According to GGA-PBE, the (10-10) surface of ordered Hf0.5Zr0.5C [R-3m, #166] (film thickness 4.7 Å) (remark: doubtful: it includes the strain energy of another functional's geometry) has a surface energy of 4.0 J/m². At the EAM (force field) level, the (0001) surface of hcp Co [P63/mmc] (11.9 Å film) shows a surface energy of 2.3 J/m². When Co (β (HCP), P63/mmc) is measured, the mean surface energy is 2.1 J/m². At the GGA-PBEsol level, the (010) surface of hafnium tantalum silicide (HfTaSi) [Pnma, #62] (film thickness 5.4 Å) shows a surface energy of 2.8 J/m². At the PBE+D3(BJ) level, the (11-20) surface of InGaNAs [P3m1, #156] (film thickness 3.8 Å) (remark: doubtful: it includes the strain energy of another functional's geometry) shows a surface energy of 0.6 J/m². At the PET-OMAD-S (machine-learned potential) level, the (11-20) surface of MgBe2As2 [P-3m1] (11.3 Å film) shows a surface energy of 0.8 J/m². At the GGA-PBEsol level, the (001) surface of B20 cobalt monosilicide (film thickness 6.6 Å) (remark: doubtful: it includes the strain energy of another functional's geometry) shows a surface energy of 2.3 J/m². According to SCAN, the (110) surface of AlN [Fm-3m] (4.3 Å film) has a surface energy of 3.9 J/m². According to PET-OMat-S (machine-learned potential), the (11-20) surface of delta-tungsten mononitride [P-6m2, #187] (film thickness 10.0 Å) has a surface energy of 1.8 J/m². According to GGA-PBE, the (100) surface of D0a TaNi3 (film thickness 6.4 Å) has a surface energy of 2.2 J/m². At the RPBE level, the (010) surface of BiSeI [Pnma] (8.4 Å film) (remark: doubtful: it includes the strain energy of another functional's geometry) shows a surface energy of 0.1 J/m². At the LDA level, the (001) surface of B20 MnSi [P213] (8.9 Å film) shows a surface energy of 2.8 J/m². According to GGA-PBEsol, the (001) surface of Zn [Fm-3m] (3.8 Å film) has a surface energy of 1.1 J/m². Experimentally, Zn (P63/mmc) has a mean surface energy of 0.83 J/m² (solid at melting point). At the SevenNet-0 (machine-learned potential) level, the (10-10) surface of hexagonal zinc monosulfide (film thickness 9.7 Å) shows a surface energy of 0.4 J/m². According to r²SCAN, the (101) surface of HfO2 [P42/nmc] (8.8 Å film) (remark: doubtful: it includes the strain energy of another functional's geometry) has a surface energy of 1.3 J/m². According to r²SCAN, the (100) surface of ordered Cd0.6Hg0.4Se0.2Te0.8 [I-4m2, #119] (film thickness 7.0 Å) (remark: doubtful: it includes the strain energy of another functional's geometry) has a surface energy of 0.3 J/m². At the GGA-PBEsol level, the (010) surface of PdNiGe2 [Pmc21] (6.0 Å film) shows a surface energy of 1.7 J/m².